Calculations on In$_{Sr}$ in CsSrBi (space group P4/nmm) (1 in 8) with HSE (remark: doubtful) yield a theoretical widest gap near the Fermi level of 0.482 eV and a net spin moment of the cell of 1 μB. Calculations on As$_{Te}$ in Cd$_4$HgSeTe$_4$ (space group I-4) (1 in 12) with GGA-PBEsol yield a substitution energy of 1.34 eV.